Simulation summary

According to r²SCAN, grain boundary diffusion of Ni along the Σ5 (310)[001] symmetric tilt grain boundary in fcc Al (remark: this method missed its lab check) has an E_segr vs the solute in its ground-state site in bulk Al (<0 = bound) of -0.92 eV.